Computed values

* ordered Cd0.5Zn0.5O [I-42d, tetragonal]: r2SCAN shear modulus 26 GPa, Young's modulus 73 GPa
* Sr2Bi [I4/mmm], (101) surface: r2SCAN surface energy 0.50 J/m2
* CuInTeS [I212121]: r2SCAN+rVV10 shear modulus 23 GPa, Young's modulus 61 GPa
* SrPd [Cmcm]: r2SCAN volume 27.1 Å³/atom